Simulation summary

one-shot HSE06 on r²SCAN+rVV10 orbitals and geometries run on free-standing (-111) slab of monoclinic (P21/c) ZrO2 with 6 cation layers, bare, doped with 1 Ba for Zr and 1 O vacancy per 44 Å² cell, dopants in the second cation layer (remark: not checked against measurements) finished: solution energy (taking up rock-salt BaO and giving off monoclinic ZrO2) = 1.544 eV per Ba